Computed values

DFT-r2SCAN gives Sr2In2Sn3 [C2/m] a mean In–neighbor distance (9 nearest neighbors) of 3.312 Å.